First-principles data

| Formula | Symmetry | Case | Functional | Remark | Result |
|---|---|---|---|---|---|
| Pt5NiGeSi2 | I-4m2 | (100) surface, 7.8 Å film | DFT-PBEsol | - | surface energy γ 1.59 J m-2 |
| CaSn₂Te₃ | Immm | - | DFT-PBEsol | doubtful | hole effective mass m_h* harmonically averaged over directions 0.114 m₀ |